Simulation summary

Compound; Symmetry; System; Theory; Result
CaSnCl4; C2/m, no. 12; (100)-plane biaxial strain: +3.6%; rev-vdW-DF2; "energy relative to the unstrained cell 9.769 meV/atom; mean in-plane stress, positive in tension 1.599 GPa"
HfPtS3Te; P3m1, no. 156; +4.5% [0001] uniaxial strain, lateral dimensions fixed; HSE12s; "computed smallest direct gap 1.665 eV; median energy of the optical transitions 3.729 eV"
NaHg2AlS4; I-42m, no. 121; -; mTASK; computed smallest direct gap 2.258 eV
LiMgLa2Ru2Si4; C222, no. 21; under biaxial strain of +3% in the (001) plane, other dimensions fixed; HSE06 hybrid DFT; "density of states within about 0.2 eV of the Fermi level 0.563 states/eV per atom; energy relative to the unstrained cell 23.03 meV/atom; mean in-plane stress, positive in tension 6.217 GPa"